compound	symmetry	functional	energy of the self-trapped hole level above the valence band maximum [eV]	self-trapping energy EST of a hole [eV]
Ni2C6P2O9	P-43m, No. 215	r²SCAN+rVV10	1.28	0.611